Simulation summary

A Si atom (in a molecule with no bond to the surface; bonded to N and 3 C) of intact adsorbed SiMe3(NMe2) on SiO₂ (amorphous, 4.1 surface OH per nm²) (at a coverage of 0.69/nm²) was studied in r²SCAN on r²SCAN+rVV10 geometries (remark: one small patch, and a learned potential made the glass; the surface is metastable, as it has a lower form), where its Bader charge of Si (ground state) equals 2.84 e, its Bader charge of Si (with the core hole, counting its charge) equals 2.08 e and its adsorbate's gain of Bader electrons with the core hole (which overstates the charge transfer) equals 0.06.
Within r²SCAN on r²SCAN+rVV10 geometries, a surface Si atom (bonded to 3 Si, and to O of the adsorbate; 0.5 Å below the adsorbate-free surface's top heavy atom) beside intact adsorbed H2O on pristine p(2×2)-reconstructed Si(100) with buckled dimers (at a coverage of 0.85/nm²) is found to have a Bader charge of Si (ground state) of 0.11 e and a Bader charge of Si (with the core hole, counting its charge) of -0.64 e.